Simulation summary

| Compound | Symmetry | Case | Functional | Remark | Result | experiment |
|---|---|---|---|---|---|---|
| kappa-AlCo₃C | Pm3̄m | - | GGA-PBEsol | - | atomic volume 10 Å3/atom | - |
| SnSi₅C₆ | P3m1 | (101̄0) plane strained biaxially by -1.2% | GGA-PBEsol | - | atomic volume 11 Å3/atom | - |
| silver cobalt oxide | R3̄m | under +3% shear between [0001] and [112̄0] | HSE | doubtful: the step to a band edge, which was taken from another method's bands, may not hold here | calculated band-gap energy 2.7 eV | - |
| ordered InP₀.₂₅As₀.₇₅ | Amm2 | - | GGA-PBEsol | - | atomic volume 27 Å3/atom | - |
| cobalt pentlandite (Co₉S₈) | - | (001) plane strained biaxially by +2.25% | r²SCAN | - | calculated band-gap energy 0.0 eV | unstrained Co9S8 (Fm-3m): band gap 0 eV (metallic, no gap) |
| orthorhombic silicon diselenide | - | (100) plane strained biaxially by -0.5% | r2SCAN+D3(BJ) | - | average electron effective mass 0.67 mₑ | - |
| NiFeB₂ | Amm2 | uniaxially strained by +0.75% along [100] | PET-OMat-S (machine-learned potential) | - | strain energy 0.381 meV per atom; uniaxial tensile stress (negative in compression) 2.053 GPa | - |
| W₃VGe₂Si₆ | Cm | (100) plane strained biaxially by +1% | PET-OMat-S (machine-learned potential) | - | atomic volume 14 Å3/atom | - |